With LAK on r2SCAN geometries, we obtain for the O atom (of those within 4 Å) whose 1s level changes most at an O vacancy (charge +2) in InGaZnO<sub>4</sub> (amorphous, low density, 4.75 g/cm³) (remark: such values missed their lab check; a learned potential made the glass; some sites aren't minima in HSE06; some sites include a lasting rearrangement of the glass) a ¹⁷O C_Q magnitude (mean of 36 sites) of 4.17 MHz, an unsigned ¹⁷O QCC (C_Q), min. over 36 sites of 1.43 MHz, a maximum magnitude of the ¹⁷O quadrupolar coupling constant C_Q over 36 sites of 6.34 MHz, a ¹⁷O C_Q magnitude std. dev. (1σ, 36 sites) of 1.44 MHz and a ¹⁷O C_Q magnitude (mean of the 5 sites with 2 In and 1 Ga neighbors) of 4.92 MHz.
With PBEsol, we obtain for Y+Mo co-substituted ZrO<sub>2</sub> with the tetragonal P42/nmc structure (cation-site fractions: 6.25% Y, 3.12% Mo) (zero pressure, one Zr<sub>29</sub>Y<sub>2</sub>MoO<sub>64</sub> SQS) (remark: the same calculation in r2SCAN+rVV10 missed its lab check) a mean static relative permittivity at constant strain of 39.6, a lowest principal static dielectric constant at constant strain of 25.1, a middle eigenvalue of the static dielectric tensor at fixed strain of 42.0 and a largest eigenvalue of the static dielectric tensor at fixed strain of 51.7.
With rev-vdW-DF2, we obtain for the band of the Mo-F stretch of F bonded to Al and Mo (mixed with the Al-F stretch of F bonded to Al and Mo; the highest in wavenumber of 3 such; one mode per cell) at the reacting site after the step MoF6 → MoF5* + F* on clean Al(111) (slab model with a cell area of 1.1 nm²) (remark: not checked against measurements; the product may have lower forms) an infrared intensity per cell for polarization perpendicular to the surface of 0.0 km/mol.
With harmonic transition-state theory on optB88-vdW//rev-vdW-DF2, we obtain for the reaction AlH(CH<sub>3</sub>)<sub>2</sub>* + Ti(CH<sub>3</sub>)Cl<sub>3</sub>* → AlH(CH<sub>3</sub>)<sub>2</sub>Cl* + Ti(CH<sub>3</sub>)Cl<sub>2</sub>* on the Al-terminated Al<sub>3</sub>Ti(110) surface (remark: the same calculation in rev-vdW-DF2 missed its lab check on barriers) a log10 of the forward rate constant in site⁻¹ s⁻¹ at 200 °C and unit coverages of 8.4, a log10 of the forward rate constant in site⁻¹ s⁻¹ at 300 °C and unit coverages of 9.3, a log10 of the forward rate constant in site⁻¹ s⁻¹ at 400 °C and unit coverages of 9.9 and a log10(k<sub>rev</sub>/s⁻¹) at 300 °C, per site at unit coverages of 11.2.
Calculations on the recoil ejection of Cl from the surface of initially bare amorphous HfO2, then modified (O replaced by 2 Cl: 0.8 per nm²) (kick along the outward normal to the Cl atom, which has 2 Cl-Hf bonds to the surface and lies 0.44 Å below the highest atom, 1.19 nm² cell at 0 K, one trajectory after a recoil of 7.342 eV) with r2SCAN molecular dynamics (remark: the fragment may still share charge with the slab where its flight was stopped; a learned potential made the glass) yield a potential energy gained by the system at time 8.53 fs of 0.65 eV, a potential energy gained by the system at time 17.82 fs of 1.72 eV, a potential energy gained by the system at time 26.27 fs of 2.53 eV, a potential energy gained by the system at time 37.38 fs of 3.35 eV, a potential energy gained by the system at time 49.59 fs of 3.96 eV and a potential energy gained by the system at time 62.9 fs of 4.46 eV.
Calculations on an adsorbed Sb4 cluster on the basal plane of monolayer 1T-PtSe<sub>2</sub> (lowest-energy isomer identified, without surface reaction) with HSE06+D3(BJ)//r2SCAN+rVV10 (remark: the same calculation in r2SCAN+rVV10 missed its lab check; the intact adatom is only metastable) yield a binding energy per atom relative to isolated adatoms (positive = bound) of 1.79 eV.
Calculations on the Be<sub>In</sub>–Mg<sub>In</sub> complex in zinc-blende indium(III) phosphide (charge 0, Cs symmetry, local vibrational mode: the 10th highest of 11 found about its light atoms, in a phonon gap) with r²SCAN (remark: the defect has a further local mode, which wasn't calculated; further local modes may be missing) yield a lower of the kinetic energy distribution (KED) fractions for the 2 phosphorus atoms 2.47 Å from the defect's magnesium of 0.04, a fraction of the mode's kinetic energy on a nearby In atom (4th largest contribution among 4 such atoms) of 0.02 and an angle of the mode eigenvector to a ⟨111⟩ axis at the defect's magnesium atom of 23 °.
With r2SCAN+rVV10, we obtain for the reaction Ti(CF3COO)* + CF3COOH(g) → Ti(CF3COO)2* + H* (on O) at a top Ti atom (originally bonded to 5 O) on bare TiO<sub>2</sub> anatase (101) (in-plane supercell area: 1.55 nm2) (remark: not checked against measurements; a state may be metastable) a reaction energy of the ligand uptake step of -0.94 eV.
With HISS, we obtain for V_O–F complex near the a-ZrO<sub>2</sub>/a-Al<sub>2</sub>O<sub>3</sub> interface (0.1 Å deep in a-Al<sub>2</sub>O<sub>3</sub>, measured from interface 1) (remark: one site in one model; the defect moves or rebonds away from this site; includes a wider rearrangement of the stack; not checked against measurements) a F binding energy at fixed charge state q = +1 (free-atom reference, positive = bound) of 5.74 eV.
Calculations on a Zn atom (bonded to 5 O at 1.99 to 2.23 Å) in a-InGaZnO (In:Ga:Zn = 2:3:1) (quenched structure 7, no defects) with HSE06 on r2SCAN geometries (remark: such values missed their lab check; a learned potential made the glass) yield an electric quadrupole interaction constant C_Q(⁶⁷Zn) of 11.1 MHz.
With rev-vdW-DF2, we obtain for the decomposition of SiBrCl<sub>2</sub>* to SiCl<sub>2</sub>* and Br* on the Sc/Si-terminated (010) surface of ScSi indexed with c < a < b a breaking Si-Br bond distance at the TS of 3.90 Å, an imaginary frequency of the transition state (magnitude, rigid slab) of 38 cm⁻¹, a net atomic Bader charges summed over the adsorbate in the transition state of -1.30 e and a ZPE difference between transition state and initial state of 0.00 eV.
With one-shot HSE06 on r2SCAN+rVV10 orbitals and geometries, we obtain for an isolated slab with 8 metal-atom layers built from bulk P42/nmc Hf<sub>0.5</sub>Zr<sub>0.5</sub>O<sub>2</sub> in the (001) orientation (3.6 × 3.6 × 5.2 Å cell setting, Hf/Zr ordered in alternate layers, 2 O removed per 26 Å² of each surface and 2 F added per atom removed) (remark: this method missed its lab check; it may have no barrier to the lower form; only metastable; the k-mesh can miss a band edge) an IE from the bulk valence band edge (higher-E<sub>vac</sub> face) of 9.51 eV and a depth of the bulk valence band maximum below the lower of the two surface vacuum levels of 9.47 eV.
Calculations on a Ga atom (bonded to 4 O; 3.08 Å from the defect) at an O vacancy (charge 0; the missing O was bonded to 2 Ga and 1 Zn; nearest metals Zn at 1.5 Å, Ga at 1.6 Å, Ga at 1.8 Å, Ga at 3.1 Å and Ga at 3.3 Å) in a-GaZnO (Ga:Zn = 2:1) with r²SCAN (remark: such values missed their lab check; a learned potential made the glass) yield a ⁷¹Ga QCC (C_Q) of -22.5 MHz and an EFG asymmetry parameter η of 0.53.
With rev-vdW-DF2, we obtain for an ordered monolayer of the amine C4H11N (R-NH2 → RNH2*, R = butyl) on bare (100) surface of TiC (surface density 5.36 molecules per nm², 1 in each cell) (remark: not checked against measurements) a ΔE<sub>rxn</sub> per molecule (vs uncoated surface + gas, negative if favourable) of -1.05 eV, an area-normalised energy of reaction between the uncoated substrate and the vapour (negative when exothermic) of -5.6 eV/nm² and a work function of the bare surface of 4.69 eV.
With HISS, we obtain for hydrogen interstitial defect in amorphous In-Hf-Zn oxide of metal composition In:Hf:Zn = 3:1:2 (145-atom supercell, sample 5) (remark: a learned potential made the glass; not checked against measurements) a +1/-1 charge-state transition level measured downward from the CBM (each charge at its preferred site, non-hydride configurations excluded at -1) of -0.31 eV and a thermodynamic (+1/-1) level measured downwards from the conduction band minimum, with the site optimized separately for each charge state of 0.09 eV.
With rev-vdW-DF2 with spin-orbit coupling, we obtain for a 6-layer stack of BN in Ab Bc Ca Bc Ab Bc stacking (sites labeled bottom to top, uppercase for anions and lowercase for cations) (remark: not checked against measurements) a contribution of layer 6 from the bottom to the valence band maximum of 0.00 %, a conduction band minimum at M relative to the top vacuum level of -1.805 eV, a layer-resolved CBM weight (layer 1, numbered bottom to top) of 5 %, a layer-resolved CBM weight (layer 2, numbered bottom to top) of 16 %, a layer-resolved CBM weight (layer 3, numbered bottom to top) of 51 % and a layer-resolved CBM weight (layer 4, numbered bottom to top) of 19 %.
With LAK on r2SCAN geometries, we obtain for InP (F-43m) with Sb on 6.25% of the P sites (1.2×10²¹ cm⁻³) (periodic array of neutral dopants, at the undoped r2SCAN+rVV10 lattice, no spin-orbit coupling) (remark: not checked against measurements) a centroid of the Sb p resonance in the valence band relative to E<sub>VBM</sub> of -0.79 eV, a bottom of the Sb p level in the valence band (above the valence band edge) of -1.04 eV, a top of the Sb p level in the valence band above the valence band edge of -0.37 eV, a filling of the valence-band Sb p level of 100 % and a share on Sb of the Sb p level in the valence band of 31 %.
With RPBE//rev-vdW-DF2, we obtain for the reaction Cu(P(CH3)3)(Cp)* → Cu(cyclo[CCHCHCHCH])(P(CH3)3)* + H* on Al-terminated θ-CuAl2(001) precovered with 6.0 C2H5 per nm² (periodic surface cell of 1.83 square nanometres) (remark: the surface itself rearranges; it may split as it lands; the barrier may be too high, as the path starts above the reactants' lowest state; the layer rearranges into a higher form than its reference, and a lower one may exist; the search may have missed a lower arrangement of the layer; the reactant is unbound in this method, so this means little) a barrier height from the adsorbed reactant to the transition state of 4.01 eV.
Calculations on the gas-phase reaction Hf(CH3CH(CH3)O)4 + SiH3NHSiH3 → Hf(CH3CH(CH3)O)3(N(SiH3)2) + CH3CH(CH3)OH (second reactant: a molecular model of an imide bridge; surface modeled: silicon nitride) with ωB97X-D3(BJ) yield an interatomic distance R(Hf-N) of the newly created bond in the first product of 2.08 Å, a Mayer's bond order for the new hafnium-nitrogen bond in the first-listed product of 0.85, a Hf Hirshfeld charge (first product) of 0.82 e, a r(H–O) for the bond formed in the second product of 0.96 Å and a Mayer bond index for the H-O bond formed in the second product of 0.98.
With r²SCAN, we obtain for an extra Rh atom in amorphous HfAl2O5 (charge +3, mean over cells' lowest sites) (remark: this method missed its lab check; a learned potential made the glass) a d<sub>NN</sub> of Rh of 1.98 Å.
With LDA, we obtain for a WSSe/WSSe bilayer whose lower layer has its Se side up and upper layer its Se side down (S-W-Se then Se-W-S from the bottom), sliding from AbA BcB to AbA CaC (with -4% biaxial strain applied, stacking notation starts at the bottom, capitals mark anions) (remark: not checked against measurements) a Frenkel-Kontorova shear soliton energy of 1.072 eV/nm, an E<sub>DW</sub> (tensile wall, FK model) of 1.671 eV/nm and a FK-model width of a tensile domain boundary of 7.83 nm.
With PBEsol, we obtain for sulfur interstitial at an edge dislocation with Burgers vector b = 1/2⟨110⟩ in elemental silver [#225] (b = 1/2⟨110⟩, ξ ∥ ⟨112⟩, (111) glide plane, defect repeated periodically every 9.9 Å along the line) a S nearest-neighbour distance at the dislocation core of 2.37 Å, a Löwdin Q(S), core site of -0.72 e, a lowest-energy site to core center distance of 4.8 Å and an excess Voronoi volume of its most stable site in the clean dislocation core of 4.3 %.
Calculations on the second intermediate in the aqueous cleavage of the Si-Si bond of SiHF-Si on an edge of a ten-atom cage cut from silicon and capped with H, as on a (100) face (a cluster model of silicon) by NH2O⁻ (3 further explicit waters, etchant at 1 mol/L, associative path; at this point: adduct) with B3LYP-D4/C-PCM yield a Si–Si_LG distance (LG: leaving group) of 2.563 Å.
With optB88-vdW//rev-vdW-DF2, we obtain for the surface reaction SiH<sub>2</sub>I<sub>2</sub>_ad → SiHI<sub>2</sub>_ad + H_ad on Si-terminated Mo<sub>3</sub>Si(110) in the presence of 7.4 coadsorbed Br per nm² (periodic surface cell of 1.35 square nanometres) (remark: the same calculation in rev-vdW-DF2 missed its lab check on clean surfaces' barriers; the layer rearranges into a higher form than its reference, and a lower one may exist; only an estimate, as no saddle converged; it binds differently on the clean surface) a TS energy shift, covered minus clean surface, gas-referenced of 2.23 eV.